Simulation summary

Crystal & Symmetry & Method & Calculated band gap [eV] \\
\hline
As2CaO6 & P-31m, trigonal & GGA-PBEsol & 3.54 \\